## O hopping along Si⁰-Si²⁺-CH2(for O) at a Si(001)/SiO2 interface, model A (entry 12: Si-Si 2.33 Å, Si-O-Si 138°)
HSE06 (CP2K, on a learned potential's structure) results
energy change in the hop: 1.52 eV
migration barrier: 3.23 eV

## Tl hopping along O-Si⁴⁺-O at a Si(001)/SiO2 interface, model A (around 10: Si-O-Si 134° and 118°)
PET-MAD (a learned potential) results
energy change in the hop: 3.44 eV
migration barrier: 3.47 eV

## Al_Si on the film side of the a-Ti0.62Si0.38/Si contact (sample 2, site 6, coordinated by 9 Ti)
r²SCAN results
volume added by the dopant: 1.58 Å³
energy left once the dopant is taken out: 0.00052 eV
volume change left once the dopant is taken out, in size: 0.082 Å³

## O-covered Rh(111) prepared by dosing 100 L of O2 at 300 K
BEEF-vdW (VASP) results
adsorption energy of the last O atoms: -1.22 eV
mean O adsorption energy: -1.56 eV

## H3Si-OH (g)
CCSD(T) at the basis limit results
Si-O bond energy: 5.320 eV
reaction energy with an F atom: -1.211 eV
reaction energy with a CF radical: -2.237 eV

## substitutional In on Si site 2 of plane 3, with 4 Si nearest neighbors, in sample 3 of an amorphous Ti0.50Si0.50 contact to Si
r2SCAN (VASP, relaxed) results
segregation energy from the bulk: -1.33 eV
shift of the electron barrier: 0.379 eV
volume added by the dopant: 11.0 Å³

## O-covered Ag(111) prepared by dosing 30 L of O2 at 400 K
BEEF-vdW (VASP) results
adsorption energy of the last O atoms: -0.248 eV
mean O adsorption energy: -0.335 eV

## amorphous Ti0.33(Si,Ge)0.67 contact to Si0.5Ge0.5 with Si replaced by B at film site 7 (sample 4, neighbouring atoms 4 Ti, 2 Ge and 2 Si)
r2SCAN (VASP, relaxed) results
segregation energy from the bulk: -0.434 eV
shift of the electron barrier: 0.0104 eV
volume added by the dopant: -5.33 Å³